Computed values

[HSE06, of the electrons alone, at long wavelengths] Y4O4S3 (Cm, #8): optical refractive index = 2.298, birefringence = 0.551
[HSE06, on the structure from r2SCAN, of the electrons alone, at long wavelengths] ScMoO4 (P2/c, #13): optical refractive index = 2.318, birefringence = 0.123
[HSE06, on the structure from r2SCAN+U, of the electrons alone, at long wavelengths] SrLaFeSnO6 (P2_1, #4): optical refractive index = 2.108, birefringence = 0.014
[PBE0, of the electrons alone, at long wavelengths] geikielite (MgTiO3) (R-3, #148): optical refractive index = 2.021, birefringence = 0.234 [experiment: refractive index 2.19 (geikielite (hexagonal), mean index)]
[HSE06, on the structure from r2SCAN+rVV10, of the electrons alone, at long wavelengths] β-VO(SO4): optical refractive index = 1.817, birefringence = 0.181 [experiment: VO(SO4) (phase not stated): refractive index 1.845 (at 589 nm, greatest principal value)]
[HSE06, on the structure from r2SCAN+U, of the electrons alone, at long wavelengths] Fe5(PO4)4 (P-1, #2): optical refractive index = 1.825, birefringence = 0.058
[PBEsol, of the electrons alone, at long wavelengths] Mg6SiO8 (Fm-3m, #225): optical refractive index = 1.756, birefringence = 0.000
[HSE06, on the structure from r2SCAN+U, of the electrons alone, at long wavelengths] Li4Ni3Sn3Sb2O16 (Cm, #8): optical refractive index = 1.926, birefringence = 0.024
[HSE06, of the electrons alone, at long wavelengths] Pb4Hf3TiO12 (Pm, #6): optical refractive index = 2.277, birefringence = 0.052
[HSE06, of the electrons alone, at long wavelengths] calcite-type FeBO3 (R-3c, #167): optical refractive index = 2.102, birefringence = 0.065 [experiment: refractive index 2.1 (calcite type, single crystal, at 525 nm)]
[r2SCAN, of the electrons alone, at long wavelengths] GeSiO4 (I-4, #82): optical refractive index = 1.540, birefringence = 0.009